Simulation summary

crystal, functional, magnetic moment [μ_B/atom]
delafossite silver chromite, rSCAN, 0.8